Calculated properties

## Pb2Cs2O3 [R-3m]
HSE06 results
formation energy: -1.18 eV/atom

## AlTi2Ge3 [Amm2]
r2SCAN results
formation energy: -0.47 eV/atom

## AlHg2AgTe4 [I-42m]
r2SCAN+rVV10 results
formation energy: -0.28 eV/atom

## LaPb2NaSe4 [Imma]
r2SCAN results
formation energy: -1.34 eV/atom